Formula	Space group	Case	Functional	Remark	Result
Ni2Ge	P63/mmc	Sc substituting for Ge, 1 in 12	r2SCAN meta-GGA	-	N(E) within ~0.4 eV of EF 0.552 states/eV per atom
Sr2CaNbO6	P21/c	neutral Nb vacancy, 40-atom cell, from the pure elements	r²SCAN+rVV10	-	energy of formation 11.8 eV
trigonal Ca9Sn3O2	No. 164	neutral O vacancy, pure-element reservoirs, 28-atom supercell	r2SCAN meta-GGA	-	energy of formation 7.0 eV
Zr2BN	Cmcm	(001) surface, 8.0 Å film	r2SCAN meta-GGA	-	E_surf 2.6 J/m^2
trigonal K3Na3Bi2	No. 156	(11-20) surface, thickness t = 14.1 Å	HSEsol	-	electron affinity χ 2.5 eV
rhombohedral Hf2V3Rh	No. 166	neutral Hf on the vanadium site, cell size N_atoms = 24	r²SCAN-L	-	N(E) within ~0.4 eV of EF 0.925 states/eV per atom
Y3GaO	Cmcm	-	DFT-LDA	-	N(E) within ~0.4 eV of EF 0.763 states/eV per atom
orthorhombic Ti4Ni2P3	No. 38	Ti-site vanadium (site 1 of 3), 1 out of 16	r²SCAN+SOC	-	N(E) within ~0.4 eV of EF 0.556 states/eV per atom
monoclinic PdAuBi4	No. 14	(010) surface, thickness t = 3.4 Å	DFT (PBEsol)	-	calculated band-gap energy 0.0 eV
PtNi2	-	(001) thin film, thickness of about 11 Å, with substitution of the outermost Ni by Fe	r2SCAN meta-GGA	-	work function φ 5.1 eV
tetragonal Ba2LaCo2TaO8	No. 123	neutral La on the Ba site, cell size N_atoms = 28	r2SCAN meta-GGA	-	avg. 1NN radial relaxation around the defect (+ outward, − inward) -0.071 Å; maximum host-atom displacement Δr_max 0.223 Å
orthorhombic ScAgSe2	No. 19	(001) surface, thickness t = 13.1 Å	HSE06 hybrid DFT	-	ionization potential (IP) 6.4 eV
Zr3AlC2 MAX phase	P63/mmc	Y substituting for Zr (6-fold site), 1 in 18	r2SCAN meta-GGA	-	N(E) within ~0.4 eV of EF 0.285 states/eV per atom
rhombohedral Bi2PoSe2	No. 160	two-dimensional crystal, 3 ML	vdW-DF-C09	-	cleavage energy Ecl 0.6 J/m^2
Mn5Rh	P-62m	(10-10) surface, 7.5 Å film	SevenNet-0 (machine-learned potential)	-	E_surf 2.4 J/m^2
hexagonal MgSn5	No. 189	(10-10) surface, thickness t = 9.8 Å	BEEF-vdW	-	N(E) within ~0.2 eV of EF 0.498 states/eV per atom
BaMnFeP2	I-4m2	(100) surface, 7.6 Å film	DFT (PBEsol)	-	N(E) within ~0.2 eV of EF 0.725 states/eV per atom; degree of spin polarisation around EF -47.61 %; maximum spin magnetic moment on a single atom 2.587 μB
tetragonal TaRh	No. 129	(001) surface, thickness t = 6.0 Å	PBEsol+SOC	-	work function φ 4.1 eV
rhombohedral In5GaAlP7	No. 160	neutral P vacancy (site 7 of 7), cell size N_atoms = 42	SCAN0	doubtful	calculated largest gap near EF 0.511 eV; M_tot per cell 1 μB
tetragonal Sc5Ru4Ga	No. 123	(101) surface, thickness t = 9.4 Å	HSE06 hybrid DFT	-	N(E) within ~0.2 eV of EF 0.454 states/eV per atom
tetragonal LaTi2Ga4	No. 139	(100) surface, thickness t = 13.7 Å	HSE06 hybrid DFT	doubtful: it includes the strain energy of another functional's geometry	E_surf 1.5 J/m^2
monoclinic HfZr2TiS8	No. 6	two-dimensional crystal, 1L	HSE06+D3	-	calculated band-gap energy 1.6 eV
trigonal CsRbZn2P2	No. 164	(11-20) surface, thickness t = 8.1 Å	DFT-LDA	-	calculated band-gap energy 1.2 eV
monoclinic Ga3AlP2As2	No. 6	-	optB86b-vdW	-	calculated largest gap near EF 1.242 eV; calculated electronic gap between occupied and empty levels 1.242 eV
tetragonal Ti3Mo2Co	No. 123	(101) surface, thickness t = 11.6 Å	r2SCAN meta-GGA	-	total magnetic moment per atom 0.1 Bohr magnetons per atom
orthorhombic Mn2HfWO8	No. 65	O-site S (next to 2 Mn and 1 W), 1 out of 16	DFT (PBEsol)	not the ground state	M_tot per cell 16 μB; maximum spin magnetic moment on a single atom 3.284 μB
cubic NbMo2	No. 227	-	PET-OMat-S (machine-learned potential)	-	GH 34.42 GPa; Young's modulus (Voigt–Reuss–Hill average) 97.90 GPa; elastic stiffness c11 245.9 GPa; elastic stiffness c12 190.6 GPa; elastic stiffness c44 39.84 GPa; ω_max(Γ) of the simulation cell 337.6 1/cm
Ru2Si	Pnma	Mn substituting for Si, 1 in 8	DFT (PBEsol)	-	substitutional energy 1.3 eV
hexagonal Ba2Ga3Si	No. 187	Si-site Cu, 1 out of 4	r2SCAN meta-GGA	-	length of lattice vector a 4.351 Å; length of lattice vector c 10.23 Å; mean distance between the dopant and its 3 nearest neighbours 2.433 Å; relative change in volume per atom 0.437 %
triclinic Ge3Se2O4	No. 1	-	r2SCAN meta-GGA	-	me* 0.36 m0
SrY2Ni4Ga2	C2/m	(010) surface, 6.1 Å film	r2SCAN meta-GGA	-	N(E) within ~0.2 eV of EF 0.779 states/eV per atom
RbLi2YCl6	R-3	(11-20) surface, 13.0 Å film	r²SCAN+rVV10	-	ionization potential (IP) 7.6 eV